Calculated properties

SbSBr (space group Pnma), cell and ions relaxed in r2SCAN+rVV10 by r2SCANh → calculated energy band gap 2.48 eV [observed: optical gap = 2.2 eV (approximate, light absorption)]